DFT results

When monoclinic Y4N2S2Se(010) surface in #12 (5.7 Å film) is calculated with r²SCAN, the E_surf is 1.33 J m-2.
When tetragonal Zn3Sr2As2O2(100) surface in #139 (6.1 Å film) is calculated with vdW-DF-C09 (remark: doubtful: it includes the strain energy of another functional's geometry), the E_surf is 1.28 J m-2.
We ran EV93 on copper-site nickel in tetragonal CrCuSr2O3S in #129 (25% Ni) (remark: doubtful: the moment doesn't fit the electron count, so bands are partly filled on this k-mesh) and found that its cell spin magnetic moment is 11.88 Bohr magnetons and its highest spin magnetic moment among all atomic sites is 2.716 Bohr magnetons.
When oxygen-site chlorine (site 3 of 3) in double perovskite InSr2SbO6 (1 in 24) is calculated with AM05 (remark: doubtful: it includes the strain energy of another functional's geometry), the energy of substitution is 2.54 eV.
When RhSb in Pnma is calculated with r2SCAN+SOC (remark: doubtful: it includes the strain energy of another functional's geometry), the E_f is -0.51 eV atom⁻¹.
We ran vdW-DF2 on monoclinic Ga2CdGeO6(001) surface in #15 (7.9 Å film) and found that its VBM depth below vacuum is 7.11 eV.
When a neutral gallium-site vacancy in trigonal Ga3PdRh2Sc3 in #157 (27-atom cell) is calculated with vdW-DF3-opt2, the mean density of states in a window of roughly ±0.4 eV centred on EF is 0.642 states/eV per atom.
When sulfur-site phosphorus (site 2 of 3) in orthorhombic ZnSr2S3 in #62 (1 in 24) is calculated with PBEsol, the energy of substitution is 3.08 eV.
When trigonal Cs2Sb2Al2O7(10-11) surface in #164 (8.7 Å film) is calculated with HSE06, the E_surf is 0.71 J m-2.
When rhombohedral Rh6Ta7(10-11) surface in #166 (4.4 Å film) is calculated with r²SCAN, the E_surf is 2.79 J m-2.
We ran HSE06 on the (110) surface of Pt2Pd3Cu in P4/mmm (7.8 Å film) (remark: doubtful: it includes the strain energy of another functional's geometry) and found that its E_surf is 1.62 J m-2.
When hexagonal Zn3Cu2AuHf3(10-10) surface in #189 (6.0 Å film) is calculated with r²SCAN, the mean density of states in a window of roughly ±0.2 eV centred on EF is 1.098 states/eV per atom.
When a neutral zinc-on-tellurium antisite (site 6 of 7) in monoclinic Zn7CdSeTe7 in #6 (32-atom cell, from the pure elements) is calculated with HSE06 (remark: doubtful: it includes the strain energy of another functional's geometry), the formation enthalpy is 3.35 eV.
When monoclinic Ga6P5As in #5 is calculated with r2SCAN+D3(BJ)-ATM, the orientationally averaged effective hole mass (harmonic average) is 0.215 m₀.
We ran r2SCAN+D3(BJ) on an atomically thin sheet of orthorhombic GaInSe3 in #36 (1 layer) and found that its cleaving energy is 0.28 J m-2.
We ran HSE06 on a neutral Li interstitial in CsRbPdS2 in Imm2 (35-atom cell) and found that its calculated largest energy gap near the Fermi level is 2.122 eV and its calculated occupied-unoccupied gap is 0.000 eV.